First-principles data

## wurtzite ZnO (space group No. 186), (Li_Zn + Ag_Zn) complex, charge 0, spin 1, about Cs symmetry, nucleus: Zn with 4 O at 1.95 to 2.01 Å, 3.26 Å from the atom with the most spin
r2SCAN on HSE06 geometries results
remark: the isotropic part lacks core polarization
isotropic ⁶⁷Zn hyperfine coupling a: -5.34 MHz
axial ⁶⁷Zn hyperfine coupling b (A∥ = a + 2b): 0.72 MHz